{"compound": "aminated m-HfO₂(001) with 3.8 bridging NH₂/nm² and 3.8 bridging OH/nm²", "system": "reaction O-H* + MoCl5 → O-MoCl4* + HCl, 1.06 nm² cell, gas at 10 Pa", "method": "transition-state theory on r2SCAN+rVV10", "remark": "this method missed its lab check on sticking probabilities; the adsorbed molecule has a nearly broken bond; the slab has a lower form; with estimated vibrations", "log10 of the net rate per site in s⁻¹, ignoring competing reactions (150 °C)": 4.2, "log10 of the net rate per site in s⁻¹, ignoring competing reactions (250 °C)": 4.1, "log10 of the net rate per site in s⁻¹, ignoring competing reactions (350 °C)": 4.1, "log10 of the net rate per site in s⁻¹, ignoring competing reactions (450 °C)": 4.1}